Compound & Symmetry & System & Functional & Mean electron mass [m_e] \\
\hline
hexagonal AlBN2 & P-6m2 & pressurized to 6 GPa & r2SCAN meta-GGA & 0.57 \\
tetragonal AlSiGeTaO8 & I-4m2 & -0.5% biaxial strain parallel to (001) & GLLB-SC & 1.22 \\